DFT results

an O vacancy in amorphous In-Ga-Zn oxide (In:Ga:Zn = 5:1:3), 168-atom sample no. 6 / r²SCAN + transition-state theory (remark: a learned potential made the glass; not checked against measurements) / effective activation energy of defect diffusion, charge state +2, 100 to 400 °C 0.99 eV / lg(D0 / cm² s⁻¹), charge state +2, Arrhenius fit over 100–400 °C -1.4
interstitial H in amorphous In-Ga-Zn oxide (In:Ga:Zn = 1:3:2), mean over samples / HSE06 (relaxed in HSE06) + transition-state theory with r²SCAN prefactors (remark: a learned potential made the glass; the activation energy is too high, to judge by measurements) / effective activation energy of defect diffusion, charge state +1, 100 to 400 °C 1.31 eV
oxygen vacancy (V_O) in amorphous indium gallium oxide with In:Ga = 3:1, 180-atom supercell, sample 5 / HSE06 (relaxed in HSE06) + transition-state theory with r²SCAN prefactors (remark: a learned potential made the glass; not checked against measurements; corrected for the glass's own relaxation) / effective activation energy of defect diffusion, charge state +2, 100 to 400 °C 1.55 eV / lg(D0 / cm² s⁻¹), charge state +2, Arrhenius fit over 100–400 °C -0.9
oxygen vacancy (V_O) in amorphous gallium zinc oxide with Ga:Zn = 2:1, 168-atom supercell, sample 4 / HISS + transition-state theory with r²SCAN prefactors (remark: a learned potential made the glass; not checked against measurements) / effective activation energy of defect diffusion, charge state +2, 100 to 400 °C 1.49 eV / lg(D0 / cm² s⁻¹), charge state +2, Arrhenius fit over 100–400 °C -1.6